Task: estimate the PBEsol result for Fe3C (P6322) (biaxially strained by -0.75% in the (0001) plane).
Answer: DOS within ~0.2 eV of EF 0.840 states/eV per atom, spin polarization around the Fermi energy -29.73 %, largest atomic spin magnetic moment 1.820 μ_B, magneto-crystalline anisotropy energy per atom (positive values indicate an easy axis) 0.042 meV/atom, magnetocrystalline anisotropy constant K (K > 0 for an easy axis) 0.695 MJ/m³ and orbital moment m_orb of the most strongly magnetic element 0.043 μ_B
As measured, unstrained Fe3C (cementite, Pnma) has a magnetic anisotropy constant of 0.334 MJ/m³ (magnetocrystalline anisotropy energy).

Task: estimate the vdW-DF2 result for HfNb4 (C2/m).
Answer: DOS within ~0.2 eV of EF 1.553 states/eV per atom

Task: estimate the HSE12s result for LuPt2Al (Fm-3m).
Answer: DOS within ~0.2 eV of EF 0.346 states/eV per atom and average electron speed at the Fermi level 9.650 10⁵ m/s

Q: What does BLYP give for A15 V3Ge (Pm-3n) (uniaxial strain ∥ [110]: +1%)?
A: The DOS within ~0.2 eV of EF is 1.584 states/eV per atom.

Task: estimate the HISS result for Ni4AgCu (Amm2).
Answer: DOS within ~0.2 eV of EF 0.258 states/eV per atom, spin polarization around the Fermi energy -5.17 % and largest atomic spin magnetic moment 0.982 μ_B

Q: What does r2SCAN give for AlBSb2 (R3m) (biaxially strained by +2.25% in the (10-10) plane)?
A: The DOS within ~0.2 eV of EF is 0.023 states/eV per atom and the average in-plane stress (tensile positive) is 3.358 GPa.

Q: What does HSE06 give for Ag3BiSe4 (I-42m) (biaxially strained by -2.4% in the (001) plane)?
A: The DOS within ~0.2 eV of EF is 0.212 states/eV per atom.

Task: estimate the optB88-vdW result for Mg4Pd3In (P4/mmm) (+2.4% uniaxial strain along [001]).
Answer: DOS within ~0.2 eV of EF 0.316 states/eV per atom

Q: What does LAK give for ZrS (P4/nmm) (biaxially strained by +3% in the (110) plane)?
A: The DOS within ~0.2 eV of EF is 0.664 states/eV per atom, the average electron speed at the Fermi level is 4.266 10⁵ m/s, the strain energy Es is 21.25 meV/atom and the average in-plane stress (tensile positive) is 5.585 GPa.

Q: What does r2SCAN give for Ba2FeTaO6 (P4/mmm) (remark: not the ground state)?
A: The DOS within ~0.2 eV of EF is 0.154 states/eV per atom and the spin polarization around the Fermi energy is -71.11 %.

Q: What does optB86b-vdW give for K2TiN2 (P-3m1) (biaxially strained by +1.2% in the (0001) plane)?
A: The DOS within ~0.2 eV of EF is 0.475 states/eV per atom.

Task: estimate the HSE06 result for Rh3AgCu2Al2 (Pmmm).
Answer: DOS within ~0.2 eV of EF 0.209 states/eV per atom

Task: estimate the r²SCAN+rVV10 result for TaVPd (P4mm) (at 3 gigapascals).
Answer: DOS within ~0.2 eV of EF 0.859 states/eV per atom

Q: What does PBEsol give for CaNi2As2 (P4/nmm) (biaxially strained by -4.5% in the (001) plane) (remark: doubtful: the k-mesh, or the interpolation on it, may be too coarse)?
A: The DOS within ~0.2 eV of EF is 0.545 states/eV per atom.

Task: estimate the HSE06 result for WSnTe4 (Cm).
Answer: DOS within ~0.2 eV of EF 0.372 states/eV per atom

Task: estimate the HSE06 result for CaYCo2Al (Imm2) (remark: doubtful: it relaxed to a cell whose proportions differ from the given one's by over 8%).
Answer: DOS within ~0.2 eV of EF 0.470 states/eV per atom, modulus of rigidity (Hill average) 32.50 GPa, E_Hill 85.78 GPa, Poisson's ratio (Voigt–Reuss–Hill average) 0.320, longitudinal wave velocity of the polycrystalline aggregate 4.997 km s⁻¹ and transverse elastic wave velocity in the polycrystal 2.573 km s⁻¹